Within RPBE//rev-vdW-DF2, CHCHC(ads) → CHC(ads) + CH(ads) on Ru(10-15) is found to have an activation energy from the adsorbed reactant of 1.31 eV.

Within RPBE//rev-vdW-DF2, CH₃NH₂* → CH₂NH₂* + H* on Mo(110) is found to have an activation energy from the adsorbed reactant of 0.91 eV and a transition-state level on the energy profile, with the gas-phase reactant as zero of 0.25 eV.